Calculated properties

## MgSrPF (P4/nmm, #129)
r2SCAN+rVV10 results
ΔHf: -2.31 eV per atom

## WPb₃O₆ (P1, #1)
r²SCAN results
ΔHf: -1.72 eV per atom

## LuAg2Al (Fm-3m)
r²SCAN results
ΔHf: -0.31 eV per atom

## InAu₂EuO₄ (P2/m, #10)
r²SCAN results
ΔHf: -1.56 eV per atom

## USrRa₄O₈ (C2/m, #12)
r²SCAN results
ΔHf: -3.05 eV per atom

## OsVSi (Pnma, #62)
r²SCAN results
ΔHf: -0.47 eV per atom

## triclinic copper tungstate
r²SCAN results
ΔHf: -1.79 eV per atom
expt.: formation enthalpy = -1.9088 eV/atom (298 K)

## NaCuF3 (Pnma)
r²SCAN results
ΔHf: -2.32 eV per atom

## double perovskite RuLa₂LiO₆
GGA-PBEsol results
ΔHf: -2.52 eV per atom

## Ti₃Mn₅O₁₂ (P1, #1)
r2SCAN+U results
ΔHf: -2.62 eV per atom

## PtCrSb (F4̄3m, #216)
r²SCAN results
ΔHf: -0.34 eV per atom

## CoTbSi₂ (Cmcm, #63)
GGA-PBE results
ΔHf: -0.79 eV per atom

## AcCs₃Br₆ (R3̄c, #167)
r2SCAN+rVV10 results
ΔHf: -2.16 eV per atom

## Ra2PdWO6 (Fm-3m)
r²SCAN results
ΔHf: -2.34 eV per atom

## C14 Laves phase Au₂K
GGA-PBE results
ΔHf: -0.30 eV per atom

## RhCuRb₂I₆ (Fm3̄m, #225)
r2SCAN+rVV10 results
ΔHf: -0.77 eV per atom